Calculated properties

Formula  Symmetry  Functional  Mean atomic volume [A^3/atom]
Cs2AgCuTe2  P-6m2  r²SCAN50  35.6